Computed values

r2SCAN on r2SCAN+rVV10 geometries run on uncovered (110) face of molybdenum, surface Mo atom (bonded to 10 Mo, and to O, C and Cu of the adsorbate; level with the adsorbate-free surface's top heavy atom) beside the adsorbed product of the step Cu(acac)2 → Cu(acac)* + acac*, surface coverage 0.89 nm⁻² (remark: the product may have lower forms) finished: ground-state q_Bader(Mo) = 0.37 e, Bader charge of Mo with the core hole (hole charge included) = -0.09 e